First-principles data

Task: estimate the r2SCAN+rVV10 result for Fe substituting for Ag in AgNCO (Cmcm) (1 in 8).
Answer: total spin moment m<sub>s</sub> of the cell 3 μ_B and highest spin moment of any atom 2.855 μ_B

Q: What does r²SCAN give for the (010) face of sodium cadmium germanide (Na<sub>6</sub>CdGe<sub>2</sub>) (C2/m, monoclinic) (film thickness 10.4 Å)?
A: The surface energy per unit area is 0.45 J/m².

Task: estimate the HISS result for the (101) face of titanium aluminum antimonide (Ti<sub>5</sub>AlSb<sub>2</sub>) (I4/mcm, tetragonal) (film thickness 4.6 Å).
Answer: computed electronic band gap 0.00 eV

Q: What does rVV10 give for Bi<sub>2</sub>Sb<sub>2</sub>S<sub>3</sub>Se<sub>3</sub> (Pmc2<sub>1</sub>, orthorhombic)?
A: The computed electronic band gap is 0.90 eV.

Q: What does PBEsol give for the (11-20) surface of Eu2H3Br (P-3m1) (5.9 Å film)?
A: The highest spin moment of any atom is 6.655 μ_B.

Q: What does r2SCAN+SOC give for Ag<sub>Pt</sub> (site 2 of 3) in TaRh<sub>6</sub>Pt<sub>5</sub> intermetallic (Cmmm, orthorhombic) (substituted fraction x = 1/15)?
A: The average DOS within approximately ±0.4 eV of the Fermi level is 1.063 states/eV per atom.

Q: What does TASK give for a two-dimensional crystal of tantalum tin selenide (TaSnSe<sub>4</sub>) (C2/m, monoclinic) (N = 2 layers) (remark: doubtful)?
A: The vacuum work function is 5.17 eV.

Task: estimate the PBEsol result for La<sub>2</sub>Mn<sub>2</sub>O<sub>3</sub>Se<sub>2</sub>(100) surface (I4/mmm, tetragonal) (film thickness 4.0 Å) (remark: not the ground state).
Answer: surface energy per unit area 0.73 J/m²